Calculations on KRuBi2O6 (R3) (-3.6% biaxial strain in the (0001) plane) with HSE yield a maximum local spin moment of 1.971 μ_B.
Measurements on Cr2S3 (β, R-3) find an ordered moment of 1.36 μB (for Cr, 4.2 K, Cr II site). With v2-sregTM, we obtain for Cr2S3 (R-3c) a maximum local spin moment of 2.501 μ_B.